Calculated properties

Q: What does harmonic transition-state theory on rev-vdW-DF2 give for OH* → H* + O* on O-precovered Ir(211) (9.1 O atoms/nm²) (slab area 1.09 × 10⁻¹⁴ cm² per cell) (remark: this method missed its lab check on clean surfaces' barriers; the layer rearranges into a lower form than its reference; the layer rearranges into a higher form than its reference, and a lower one may exist; the layer has a lower arrangement that the search missed; the search may have missed a lower arrangement of the layer)?
A: The lg(k_rev/s⁻¹) at 300 °C, site-normalised, unit coverages is 8.5.

Task: estimate the harmonic transition-state theory on optB88-vdW//rev-vdW-DF2 result for CH3CH2I* → C2H5* + I* on Mo(110) already carrying 10.7 × 10¹⁴ F adatoms/cm² (slab area 1.12 × 10⁻¹⁴ cm² per cell) (remark: the same calculation in rev-vdW-DF2 missed its lab check on clean surfaces' barriers; the layer rearranges into a higher form than its reference, and a lower one may exist; the layer has a lower arrangement that the search missed; further bonds break past the saddle).
Answer: lg(k_rev/s⁻¹) at 300 °C, site-normalised, unit coverages -0.9

Q: What does harmonic transition-state theory on rev-vdW-DF2 give for the reaction HI* → H* + I* on Ru(0001) precovered with 2.5 acac per nm² (1.59 nm² cell, acac: acetylacetonate) (remark: this method missed its lab check on clean surfaces' barriers; the layer rearranges into a higher form than its reference, and a lower one may exist; a lower path, on which other bonds change too, may exist; the saddle is mainly another motion than the bond's breaking)?
A: The lg(k_rev/s⁻¹) at 300 °C, site-normalised, unit coverages is -11.6.